Simulation summary

With G0W0 from r2SCAN, we obtain for B1 BaSe (start: r²SCAN) a smallest direct quasiparticle gap from G0W0 on top of r2SCAN of 3.80 eV and a lowest direct bandgap relative to the fundamental bandgap (one-shot GW from r2SCAN) of 0.22 eV. Measurements on it find a smallest direct gap of 3.66 eV (NaCl type, single crystal, 2 K, direct gap at X point).
Calculations on Ga5LuNd2O12 (I4122) with G0W0 from r2SCAN (remark: 4f levels left out) yield a smallest direct quasiparticle gap from G0W0 on top of r2SCAN of 5.69 eV and a lowest direct bandgap relative to the fundamental bandgap (one-shot GW from r2SCAN) of 0.00 eV.
With G0W0 from r2SCAN, we obtain for BeP2 (Pna21) (start: r²SCAN) a smallest direct quasiparticle gap from G0W0 on top of r2SCAN of 2.72 eV and a lowest direct bandgap relative to the fundamental bandgap (one-shot GW from r2SCAN) of 0.52 eV.
With G0W0 from r2SCAN, we obtain for BaSiSr (Pnma) (start: r²SCAN) a smallest direct quasiparticle gap from G0W0 on top of r2SCAN of 0.37 eV and a lowest direct bandgap relative to the fundamental bandgap (one-shot GW from r2SCAN) of 0.00 eV.